Task: estimate the r2SCAN result for NaNbO<sub>3</sub> (R3m).
Answer: clamped-ion dielectric permittivity ε(∞) 4.79

Task: estimate the r2SCAN result for Sn(SCN)<sub>2</sub> (P-1).
Answer: clamped-ion dielectric permittivity ε(∞) 4.59

Task: estimate the r2SCAN result for Tl<sub>2</sub>ThSnTe<sub>4</sub> (Imma).
Answer: clamped-ion dielectric permittivity ε(∞) 12.58

Q: What does r2SCAN give for LiBBr4 (Cmcm)?
A: The clamped-ion dielectric permittivity ε(∞) is 3.22, the minimum optical vibrational frequency is -57 cm-1 and the top of the phonon spectrum at Γ with the LO–TO correction applied is 668 cm-1.

Q: What does r2SCAN give for Na<sub>2</sub>(NO<sub>2</sub>)(NO<sub>3</sub>) (P1)?
A: The clamped-ion dielectric permittivity ε(∞) is 2.18, the frequency of the lowest Γ-point optical mode is 61 cm-1, the top of the phonon spectrum at Γ with the LO–TO correction applied is 1483 cm-1 and the average frequency ω<sub>avg</sub> of the polar lattice vibrations is 110 cm-1.

Q: What does r2SCAN give for KTl(CN)<sub>4</sub> (Cmmm)?
A: The clamped-ion dielectric permittivity ε(∞) is 2.22, the frequency of the lowest Γ-point optical mode is 23 cm-1 and the top of the phonon spectrum at Γ with the LO–TO correction applied is 2282 cm-1.

Task: estimate the r2SCAN result for NaNbI2Cl6 (P-1).
Answer: clamped-ion dielectric permittivity ε(∞) 4.43

Q: What does r2SCAN give for BiScKr<sub>2</sub>F<sub>6</sub> (Fm-3m)?
A: The clamped-ion dielectric permittivity ε(∞) is 2.82, the frequency of the lowest Γ-point optical mode is 70 cm-1 and the top of the phonon spectrum at Γ with the LO–TO correction applied is 527 cm-1.